According to r2SCAN+rVV10, the reaction Si2H5* → SiH2* + SiH3* (decomposition of an adsorbed fragment; the group's SiH3 moves to a surface Ge atom that is bonded to its site, and its Si atom bonds to a surface Ge atom that is bonded to its site) at neighbouring atoms of two dimers in one row (Ge-Si2H5 and Ge-H) on Ge(001) 2×1 surface without co-adsorbates (2.56 nm² surface cell) (remark: a state with two lone dangling bonds may have a lower, spin-polarized form) has a length of the new Si-Ge bond in the product (shorter of two) of 2.41 Å and a length of the new Si-Ge bond in the product (longer of two) of 2.41 Å.